DFT results

amorphous InGaZnO4, O atom (bonded to 1 In, 1 Ga and 2 Zn; 3.07 Å from the defect) at an O vacancy (charge +2; the missing O was bonded to 3 In; nearest metals In at 2.1 Å, In at 2.2 Å, In at 2.2 Å, Zn at 3.0 Å and In at 3.2 Å)
functional: r2SCAN
remark: not checked against measurements; a learned potential made the glass; without the cell's charged background, about 0.2 eV higher per unit of positive charge; with the core hole its sign may differ
initial-state O 1s binding energy relative to the average for oxygen in the defect-free film: 0.30 eV
defect-induced initial-state shift in the O 1s binding energy of the same atom: -0.09 eV